Calculated properties

- wurtzite ZnO (space group P63mc), Li on Zn's site next to interstitial Li, charge 0, Cs symmetry, local vibrational mode: the 3rd highest of 8, mostly of atoms other than the defect's Li and Li: DFT (r2SCAN) (remark: its lab check passed, but had no case like this; the structure may be metastable in r2SCAN; may lie within the host's longitudinal optical band) ⁷Li→⁶Li isotope shift of the harmonic frequency at both defect Li atoms 6.3 cm⁻¹
- GaN, boron–fluorine complex (B_{Ga}–Fᵢ), charge -1, C3v symmetry, local vibrational mode: the highest of 7, shared by the defect's B and F: DFT (r2SCAN) isotopic shift Δν in the harmonic approximation (¹⁰B relative to ¹¹B at the B atom of the defect) 37.4 cm⁻¹, ν_harm(¹⁵N) − ν_harm(¹⁴N) for substitution of one N at a distance of 2.16 Å from the defect F -0.8 cm⁻¹
- Ge, arsenic–nitrogen complex (As_{Ge}–N_{Ge}), at the measured lattice, charge 0, C3v symmetry, local vibrational mode: the only one, 2-fold degenerate: DFT (r2SCAN) harmonic ¹⁴N → ¹⁵N isotope shift for the defect N atom -17.8 cm⁻¹